Calculated properties

Formula & Symmetry & Case & expt. & Method & Remark & Result \\
\hline
Ta2Mo2O11 & R-3m & - & - & r2SCAN+D4 & without LO-TO splitting & highest zone-center phonon 1060 cm-1 \\
orthorhombic BiMg$_{2}$O$_{2}$(AsO$_{4}$) & No. 63 & - & - & HSE06 & - & calculated least direct gap 4.86 eV \\
hexagonal Ta$_{2}$N(10$\bar{1}$1) surface & No. 162 & - & - & r2SCAN & - & surface energy 2.94 J/m2 \\
triclinic CsSnS$_{3}$ & No. 2 & - & band gap = 2.44 eV (triclinic) & HSE06 & - & calculated least direct gap 2.86 eV; calculated band gap with spin-orbit coupling 2.72 eV \\
tetragonal Y$_{2}$Cu$_{2}$Cd & No. 127 & - & - & r2SCAN & the magnetic order is undecided & largest atomic moment 0.04 μB; magnetisation 0.03 T; size of the spin polarisation at Fermi level 5 % \\
Ge2Te & Cmcm & - & - & r2SCAN+D4 & - & density 5.39 g/cm³; energy above competing phases 46 meV/atom; states at Fermi level 0.10 per eV per atom \\
LaFeAl4 & Pmma & - & - & r2SCAN & - & formation energy -0.38 eV/atom \\
rhombohedral Sn$_{4}$P$_{3}$ & No. 166 & - & - & r2SCAN+rVV10 & - & formation energy -0.05 eV/atom \\
tetragonal AlAsO$_{4}$(100) surface & No. 82 & - & - & r2SCAN & - & surface energy 1.01 J/m2 \\
rhombohedral ScSb$_{3}$Te$_{6}$ & No. 166 & substitutional Rh impurity at the Sb site & - & the study of a defect (r2SCAN+rVV10, against HSE06's band edges) & - & defect's formation energy in mid-gap, under the growth that favours it 1.01 eV \\
rhombohedral ordered Bi$_{2}$Te$_{1.5}$Se$_{1.5}$ & No. 160 & - & - & r2SCAN+D4 & - & density 7.49 g/cm³; energy above competing phases 3 meV/atom \\
In6WO12 & R-3 & - & - & HSE06 & - & calculated band gap 3.70 eV \\